compound	space group	method	result
IrOCl3	P42/mnm, #136	r²SCAN+rVV10	⟨V_Bader⟩(Ir) 12.8 Å³; ⟨V_Bader⟩(O) 11.7 Å³; ⟨V_Bader⟩(Cl) 25.4 Å³
YTi2Pt2In3	Amm2, #38	r2SCAN meta-GGA	⟨V_Bader⟩(Y) 14.4 Å³; ⟨V_Bader⟩(Ti) 11.4 Å³; ⟨V_Bader⟩(Pt) 25.1 Å³; ⟨V_Bader⟩(In) 23.7 Å³
BiGe5Te4	I4/mmm, #139	r²SCAN+rVV10	⟨V_Bader⟩(Ge) 20.6 Å³; ⟨V_Bader⟩(Bi) 29.8 Å³; ⟨V_Bader⟩(Te) 31.9 Å³
Rh3Zn2Sn	P-3m1	r2SCAN meta-GGA	⟨V_Bader⟩(Rh) 16.8 Å³; ⟨V_Bader⟩(Zn) 10.9 Å³; ⟨V_Bader⟩(Sn) 14.4 Å³
ordered Ba0.125Ca0.875	Immm, #71	r2SCAN meta-GGA	⟨V_Bader⟩(Ba) 46.2 Å³; ⟨V_Bader⟩(Ca) 46.5 Å³
HfNb	P21/m, #11	r2SCAN meta-GGA	⟨V_Bader⟩(Hf) 18.8 Å³; ⟨V_Bader⟩(Nb) 21.3 Å³
Y3MgAl8	P3m1, #156	r2SCAN meta-GGA	⟨V_Bader⟩(Y) 17.1 Å³; ⟨V_Bader⟩(Mg) 7.3 Å³; ⟨V_Bader⟩(Al) 22.3 Å³
Na2SrPuBr8	P2/m, #10	r²SCAN+U	⟨V_Bader⟩(Na) 10.2 Å³; ⟨V_Bader⟩(Sr) 20.2 Å³; ⟨V_Bader⟩(Pu) 19.4 Å³; ⟨V_Bader⟩(Br) 43.8 Å³
Sr4Ta2O9	P21/c, #14	r2SCAN meta-GGA	⟨V_Bader⟩(Sr) 16.4 Å³; ⟨V_Bader⟩(Ta) 9.2 Å³; ⟨V_Bader⟩(O) 14.6 Å³
Rh2VIn	I4/mmm, #139	r2SCAN meta-GGA	⟨V_Bader⟩(Rh) 17.8 Å³; ⟨V_Bader⟩(V) 10.2 Å³; ⟨V_Bader⟩(In) 14.5 Å³
Sr3Pd2Al3	Pnma	r2SCAN meta-GGA	⟨V_Bader⟩(Sr) 21.0 Å³; ⟨V_Bader⟩(Pd) 35.2 Å³; ⟨V_Bader⟩(Al) 23.9 Å³
Mg2Pt3In	P-3m1	r2SCAN meta-GGA	⟨V_Bader⟩(Mg) 5.2 Å³; ⟨V_Bader⟩(Pt) 24.3 Å³; ⟨V_Bader⟩(In) 14.5 Å³
BiSc6Se3S2	C2/m, #12	r2SCAN meta-GGA	⟨V_Bader⟩(Bi) 35.5 Å³; ⟨V_Bader⟩(Sc) 11.6 Å³; ⟨V_Bader⟩(Se) 30.1 Å³; ⟨V_Bader⟩(S) 26.1 Å³
ZrPt4Al3	R-3m, #166	r2SCAN meta-GGA	⟨V_Bader⟩(Zr) 13.6 Å³; ⟨V_Bader⟩(Pt) 24.3 Å³; ⟨V_Bader⟩(Al) 5.1 Å³
Ba2ScSnTe5	Cmc21, #36	r²SCAN+rVV10	⟨V_Bader⟩(Ba) 28.5 Å³; ⟨V_Bader⟩(Sc) 12.7 Å³; ⟨V_Bader⟩(Sn) 27.1 Å³; ⟨V_Bader⟩(Te) 44.1 Å³
LaCu2GaSi	P4/nmm, #129	r2SCAN meta-GGA	⟨V_Bader⟩(La) 21.0 Å³; ⟨V_Bader⟩(Cu) 15.5 Å³; ⟨V_Bader⟩(Ga) 17.7 Å³; ⟨V_Bader⟩(Si) 18.4 Å³